Simulation summary

Compound	Symmetry	Method	E<sub>form</sub> [eV/atom]
Nb-Cu-Ag compound NbCuAg	P4/nmm	r²SCAN	0.06